{"formula": "clean W(110)", "case": "reaction [C4H10O3P]H* + MoF6 → [C4H10O3P]MoF5* + HF at a full inhibitor layer of butylphosphonic acid (bound by BuPO3H2 → PC4H10O3* + ½ H2; 5.4 per nm²), 1.48 nm² periodic slab model", "xc": "r2SCAN+rVV10", "remark": "an unconfirmed saddle; its electronic state is in doubt", "Bader net atomic charge of the reacting H at the saddle point [e]": 0.69, "Bader net atomic charge of the reacting O at the saddle point [e]": -1.49, "Bader net atomic charge of the reacting Mo at the saddle point [e]": 2.63, "Bader net atomic charge of the reacting F at the saddle point [e]": -0.78}
{"formula": "a-HfO2 with a surface OH coverage of 6.7 per nm²", "case": "reaction O-H* + GaMe3 → O-GaMe2* + CH4 (GaMe3 = trimethylgallium) at a full inhibitor layer of aniline (bound by aniline + OH* → C6H6N* + H2O; 4.2 per nm²), less one molecule per cell,, 1.19 nm² periodic slab model", "xc": "r2SCAN+rVV10", "remark": "one patch of a glass that a learned potential made", "Bader net atomic charge of the reacting H at the saddle point [e]": 0.45, "Bader net atomic charge of the reacting Ga at the saddle point [e]": 1.43, "Bader net atomic charge of the reacting C at the saddle point [e]": -0.47}
{"formula": "amorphous SiO2 with 4.1 OH per nm²", "case": "reaction O-H* + Mn(EtCp)2 → O-Mn(EtCp)* + EtCpH (Mn(EtCp)2 = bis(ethylcyclopentadienyl)manganese), 1.45 nm² cell", "xc": "r2SCAN+rVV10", "remark": "one patch of a glass that a learned potential made; the slab has a lower form", "Bader net atomic charge of the reacting H at the saddle point [e]": 0.47, "Bader net atomic charge of the reacting Mn at the saddle point [e]": 1.33}
{"formula": "bare NiSi(010), in the setting Pnma, whose b is the shortest axis", "case": "reaction [C6H5N]H* + Hf(NMe2)4 → [C6H5N]Hf(NMe2)3* + HNMe2 (Hf(NMe2)4 = tetrakis(dimethylamido)hafnium) at a full inhibitor layer of aniline (bound by aniline → C6H6N* + H*; 2.7 per nm²), less one molecule per cell,, 1.13 nm² cell", "xc": "r2SCAN+rVV10", "remark": "the slab has a lower form", "Bader net atomic charge of the reacting H at the saddle point [e]": 0.48, "Bader net atomic charge of the reacting Hf at the saddle point [e]": 2.38}
{"formula": "hydroxylated wurtzite ZnO(0001), with 5.6 bridging OH per nm²", "case": "reaction O-H* + HfCp(NMe2)3 → O-Hf(C5H5)(NMe2)2* + HNMe2 (HfCp(NMe2)3 = (cyclopentadienyl)tris(dimethylamido)hafnium), 1.08 nm² cell", "xc": "r2SCAN+rVV10", "remark": "other bonds change too; the polar slab has an unscreened field", "Bader net atomic charge of the reacting H at the saddle point [e]": 0.55, "Bader net atomic charge of the reacting Hf at the saddle point [e]": 2.51, "Bader net atomic charge of the reacting N at the saddle point [e]": -1.22}
{"formula": "wurtzite CoO(0001) with 5.7 bridging OH per nm² (a model of cobalt's native oxide)", "case": "reaction [C4H9O3P]H* + HfCl4 → [C4H9O3P]HfCl3* + HCl at a full inhibitor layer of butylphosphonic acid (bound by BuPO3H2 → PC4H10O3* + H*; 2.8 per nm²), 1.40 nm² cell", "xc": "r2SCAN+rVV10", "Bader net atomic charge of the reacting H at the saddle point [e]": 0.51, "Bader net atomic charge of the reacting Hf at the saddle point [e]": 2.59, "Bader net atomic charge of the reacting Cl at the saddle point [e]": -0.60}
{"formula": "amorphous Si3N4 film surface with NH2 and NH site densities of 4.3 and 4.3 nm⁻², respectively", "case": "reaction N-H* + HfCl4 → N-HfCl3* + HCl at a full inhibitor layer of octylphosphonic acid (bound by OctPO3H2 + NH2* → PC8H18O3* + NH3; 4.3 per nm²), less one molecule per cell,, 1.16 nm² periodic slab model", "xc": "r2SCAN+rVV10", "remark": "one patch of a glass that a learned potential made; the reference layer relaxed to a lower form; the slab has a lower form", "Bader net atomic charge of the reacting H at the saddle point [e]": 0.43, "Bader net atomic charge of the reacting Hf at the saddle point [e]": 2.52, "Bader net atomic charge of the reacting Cl at the saddle point [e]": -0.58}